Computed values

r2SCAN+rVV10 gives the InSe (0001) (P6<sub>3</sub>/mmc)/GeS (001) (Pnma) interface a work of separation of 0.197 J/m², a shortest distance across of 3.31 Å and an interface dipole of 0.00199 eV. r2SCAN+rVV10 gives the GaSe (0001) (P6<sub>3</sub>/mmc)/Si (100) (Fd-3m) interface, fit 3 a work of separation of 0.225 J/m², a shortest distance across of 2.86 Å and an interface dipole of -0.554 eV. r2SCAN+rVV10 predicts that Pm-3m YMg(100) on Fm-3m Co(100) has a work of separation of 2.88 J/m², a shortest distance across of 2.57 Å and a contact potential of -1.46 eV. r2SCAN+rVV10 gives the ZrGe<sub>2</sub> (010) (Cmcm)/HfGe<sub>2</sub> (010) (Cmcm) interface, fit 2 a work of separation of 3.64 J/m², a shortest distance across of 2.86 Å and a contact potential of 1.46 eV.